r²SCAN run on La3Y2Au3 (space group Immm, orthorhombic) finished: elastic tensor component C44 = 20.3 GPa, elastic tensor component C55 = 18.0 GPa, elastic tensor component C66 = 27.1 GPa
r²SCAN run on RhPSe (space group P21/c, monoclinic) finished: elastic tensor component C46 = -20.7 GPa
r²SCAN run on NdBO3 (space group Pnma, orthorhombic) finished: elastic tensor component C44 = 72.2 GPa, elastic tensor component C55 = 73.2 GPa, elastic tensor component C66 = 41.4 GPa
r2SCAN+rVV10 run on NiSc6Br10 (space group P-1, triclinic) finished: elastic tensor component C11 = 69.0 GPa, elastic tensor component C12 = 13.7 GPa, elastic tensor component C13 = 13.2 GPa, elastic tensor component C22 = 66.1 GPa, elastic tensor component C23 = 13.6 GPa, elastic tensor component C33 = 58.9 GPa
r²SCAN run on SrIr3Cu2 (space group P6/mmm, hexagonal) finished: elastic tensor component C11 = 262 GPa, elastic tensor component C12 = 157 GPa, elastic tensor component C13 = 109 GPa, elastic tensor component C33 = 262 GPa, elastic tensor component C44 = 76.4 GPa
r²SCAN run on BaCuIn2Ge (space group I4mm) finished: elastic tensor component C11 = 88.5 GPa, elastic tensor component C12 = 36.5 GPa, elastic tensor component C13 = 37.6 GPa, elastic tensor component C33 = 93.9 GPa, elastic tensor component C44 = 40.0 GPa, elastic tensor component C66 = 36.9 GPa
r2SCAN+rVV10 run on Ba5OS4 (space group I4, tetragonal) finished: elastic tensor component C11 = 94.0 GPa, elastic tensor component C12 = 27.8 GPa, elastic tensor component C13 = 18.4 GPa, elastic tensor component C33 = 91.8 GPa, elastic tensor component C44 = 18.6 GPa, elastic tensor component C66 = 28.4 GPa
r²SCAN run on Y2NiCu3Ge4 (space group P-4m2, tetragonal) finished: elastic tensor component C11 = 159 GPa, elastic tensor component C12 = 74.0 GPa, elastic tensor component C13 = 98.3 GPa, elastic tensor component C33 = 161 GPa, elastic tensor component C44 = 29.4 GPa, elastic tensor component C66 = 48.2 GPa
r2SCAN+rVV10 run on MnSbSe4 (space group P2/m) finished: elastic tensor component C44 = 40.6 GPa, elastic tensor component C55 = 12.8 GPa, elastic tensor component C66 = 8.2 GPa, elastic tensor component C15 = -0.9 GPa, elastic tensor component C25 = -5.7 GPa, elastic tensor component C35 = 5.2 GPa
r²SCAN run on IrTeSe2 (space group P1, triclinic) finished: elastic tensor component C11 = 76.5 GPa, elastic tensor component C12 = 23.6 GPa, elastic tensor component C13 = 32.0 GPa, elastic tensor component C22 = 154 GPa, elastic tensor component C23 = 32.9 GPa, elastic tensor component C33 = 114 GPa
r²SCAN run on Zr3Zn2Al (space group P4/mmm, tetragonal) finished: elastic tensor component C11 = 128 GPa, elastic tensor component C12 = 89.9 GPa, elastic tensor component C13 = 104 GPa, elastic tensor component C33 = 128 GPa, elastic tensor component C44 = 85.0 GPa, elastic tensor component C66 = 53.8 GPa
r²SCAN run on Sr2RuRhGe2 (space group P-4m2, tetragonal) finished: elastic tensor component C11 = 150 GPa, elastic tensor component C12 = 44.6 GPa, elastic tensor component C13 = 28.7 GPa, elastic tensor component C33 = 33.2 GPa, elastic tensor component C44 = 29.6 GPa, elastic tensor component C66 = 70.6 GPa
r²SCAN run on ZrCoZn5 (space group P4/mmm) finished: elastic tensor component C11 = 174 GPa, elastic tensor component C12 = 36.1 GPa, elastic tensor component C13 = 90.0 GPa, elastic tensor component C33 = 145 GPa, elastic tensor component C44 = 77.2 GPa, elastic tensor component C66 = 38.9 GPa
r²SCAN run on Sr3Mg7In4 (space group C2/m, monoclinic) finished: elastic tensor component C11 = 71.9 GPa, elastic tensor component C12 = 17.9 GPa, elastic tensor component C13 = 14.8 GPa, elastic tensor component C22 = 78.2 GPa, elastic tensor component C23 = 25.7 GPa, elastic tensor component C33 = 58.1 GPa
r²SCAN run on Sc2MnCo5B2 (space group P4/mbm, tetragonal) finished: elastic tensor component C11 = 313 GPa, elastic tensor component C12 = 106 GPa, elastic tensor component C13 = 103 GPa, elastic tensor component C33 = 308 GPa, elastic tensor component C44 = 130 GPa, elastic tensor component C66 = 117 GPa
r²SCAN run on Ba2CuZn2 (space group C2/m) finished: elastic tensor component C46 = 0.1 GPa